Ga2Ta4CN [P-3m1] / r²SCAN / zz component of the Ga electric-field-gradient tensor in its principal axis system -12.8 ×10²¹ V/m² / η of the EFG at Ga 0.00 / Ga quadrupolar coupling constant CQ (absolute value) 53.1 MHz / Ga NQR frequency ν_NQR (highest line) 26.5 MHz / zz component of the C electric-field-gradient tensor in its principal axis system 0.42 ×10²¹ V/m² / η of the EFG at C 0.00
FeMgO3 [R-3] / r²SCAN+U / bulk modulus K 166 GPa